[HSE06-D3(BJ)//r²SCAN+rVV10] clean anatase TiO2 (101) slab, etch step *TiF + HF(g) → *TiF-F + H (on 1 O) (HF splitting its H-F bond; once the site has reacted with 1 HF), surface unit cell of 1.16 nm² (remark: not checked against measurements; other bonds change too): energy of the same dissociation (from the separated reactants to its lowest product found, which may be bonded otherwise than in the equation) = 0.10 eV